First-principles data

At the HSE06 hybrid DFT level, MnSnTe₄Tl₂(100) surface (I4̄2m) (4.2 Å film) (remark: not the ground state) shows a maximum atom-resolved spin moment of 4.647 μ_B.